* (Sc, V)-codoped t-HfO2 (P42/nmc) with dopants on 6.25% and 6.25% of cation sites, respectively, cell and ions relaxed to zero stress, single Hf28Sc2V2O64 SQS cell: DFT-r2SCAN (remark: not checked against measurements; the tetragonal cell is distorted, and is tetragonal only on average; the cell is held, and may deform if free) orientationally averaged ε_∞ 4.85
* polar orthorhombic (Pca21) Hf0.75Zr0.25O2 with Ge on 3.12% of the cation sites, stress-free, one quasi-random Hf23Zr8GeO64 cell: r2SCAN+rVV10 (remark: not checked against measurements) orientationally averaged ε_∞ 4.80
* P21/c monoclinic phase of HfO2 with Ba dopants on 3.12% of cation sites and W co-dopants on 3.12%, cell and ions relaxed to zero stress, single Hf30BaWO64 SQS cell: DFT-r2SCAN (remark: not checked against measurements) orientationally averaged ε_∞ 4.64
* polar orthorhombic (Pca21) ZrO2 with N on 1.56% of the anion sites and Cl on 1.56% of the anion sites, Zr32O62NCl cell at its equilibrium lattice parameters: DFT-PBEsol (remark: not checked against measurements) orientationally averaged ε_∞ 5.61